Calculated properties

Calculations on Mo3MnSe8 (R-3m) (on the lattice of Cr3MnSe8) with PBEsol+DMFT yield a calculated band gap of 0.00 eV.